First-principles data

[DFT-HSE06] LaAs2 (P21/c), (001) surface, 20.3 Å film: calculated energy band gap = 0.58 eV
[AM05] Pd2AsTe (P21/c, #14), (010)-oriented surface, 12.9 Å film (remark: doubtful: it includes the strain energy of another functional's geometry): E_surf = 0.86 J/m²
[r2SCAN+rVV10] pašavaite (Pd3Pb2Te2), neutral B interstitial (B_i), 28-atom cell, from the pure elements (remark: doubtful: it includes the strain energy of another functional's geometry): E_f = 1.76 eV
[DFT-HSE06] Cs3Au2I (P4/mmm, #123), substitutional Zn on the Au site (Zn_Au), 25% Zn: calculated energy gap between occupied and unoccupied states = 0.000 eV
[DFT-r2SCAN] VCu2 (P6/mmm), (10-10) surface, 10.7 Å film: calculated energy band gap = 0.00 eV
[DFT (LDA)] ordered Mg0.5Hg0.5S (Cm, #8), substitutional Au on the Mg site (Au_Mg) (site 2 of 2), 1 in 8 (remark: doubtful: the moment doesn't fit the electron count, so bands are partly filled on this k-mesh): M_tot per cell = 0.834 μB, highest spin magnetic moment among all atomic sites = 0.213 μB
[DFT (LDA)] Zr2TiSi2 (P4/mbm, #127), (100)-oriented surface, 10.2 Å film: electronic DOS in a window of about ±0.2 eV centered on the Fermi energy = 1.135 states/eV per atom
[DFT-HSE06] TlNiO3 (Pnma, #62), (100)-oriented surface, 10.6 Å film: highest spin magnetic moment among all atomic sites = 1.077 μB
[DFT-PBEsol] BaMg2Bi2 (I4/mmm, #139), (101)-oriented surface, 4.4 Å film: electron affinity = 3.24 eV
[MACE-MPA-0 (machine-learned potential)] Mg3InAlO6 (R3m, #160), neutral O monovacancy (V_O) (site 6 of 6), 33-atom cell, from the pure elements: E_f = 5.48 eV
[r2SCAN+rVV10] Co2NiCuAl4 (Amm2, #38): electronic DOS in a window of about ±0.4 eV centered on the Fermi energy = 0.462 states/eV per atom
[DFT (LDA)] TiO (P-62m): electronic DOS in a window of about ±0.4 eV centered on the Fermi energy = 0.287 states/eV per atom